Calculated properties

crystal & symmetry & theory & remark & Pugh's ratio B/G & longitudinal sound velocity [km/s] & transverse sound velocity [km/s] & mean acoustic wave velocity [km/s] & Debye temperature TD [K] & minimum lattice thermal conductivity [W m-1 K-1] \\
\hline
YRu2SiC & Cmcm & r²SCAN & metallic, and in good metals electrons carry most of the heat & 2.32 & 6.46 & 3.38 & 3.78 & 457 & 1.2 \\